Computed values

In-site Hf (Hf_In) in blue gold (AuIn2) (3.12% Hf doping) was studied in OFR2 (remark: doubtful), where its density of states within about 0.4 eV of the Fermi energy equals 0.303 states/eV per atom. Within r2SCAN+rVV10, a neutral Nb interstitial (Nb_i) in Nb10Sn7 (P-31m) (34-site supercell) is found to have a density of states within about 0.4 eV of the Fermi energy of 0.583 states/eV per atom. Hf2NiAs (P21/m) was studied in r2SCAN+rVV10, where its density of states within about 0.4 eV of the Fermi energy equals 0.585 states/eV per atom. A neutral Ti-on-Zn antisite (Ti_Zn) in MgTiZn2 (P4/mmm) (32-site supercell) was studied in HSEsol, where its density of states within about 0.4 eV of the Fermi energy equals 0.430 states/eV per atom. La-site Ca (Ca_La) in LaPdP (P63/mmc) (1 out of 8) was studied in HSE12s (remark: doubtful), where its density of states within about 0.4 eV of the Fermi energy equals 0.133 states/eV per atom. VPd2Cu (Fmmm) was studied in r2SCAN+rVV10, where its density of states within about 0.4 eV of the Fermi energy equals 0.669 states/eV per atom and its largest atomic spin magnetic moment equals 1.867 μB. Within SCAN+rVV10, Ni3C (R-3c) is found to have a density of states within about 0.4 eV of the Fermi energy of 0.584 states/eV per atom. Within r²SCAN, Ta substituting for Np in NpSi3 (P4/mmm) (1 in 8) is found to have a density of states within about 0.4 eV of the Fermi energy of 0.666 states/eV per atom, a spin polarization near the Fermi level of 8.84 %, a total spin magnetic moment of the cell of 3.155 μB and a largest atomic spin magnetic moment of 3.017 μB. Within HSE06, Al-site Cd (Cd_Al) in Ag2Zn3Al2 (C2/m) (1 out of 8) is found to have a density of states within about 0.4 eV of the Fermi energy of 0.269 states/eV per atom. Within GGA-PBEsol, Ca-site La (La_Ca) in Ca2MgCu4Si3 (C222) (1 out of 6) is found to have a density of states within about 0.4 eV of the Fermi energy of 0.421 states/eV per atom. Within LDA, Hf6CuZn5 (C2/m) is found to have a density of states within about 0.4 eV of the Fermi energy of 0.726 states/eV per atom. Within HSEsol, a neutral Ag vacancy in Pd4Ag2Cu3 (C2/m) (36-atom cell) is found to have a density of states within about 0.4 eV of the Fermi energy of 0.314 states/eV per atom.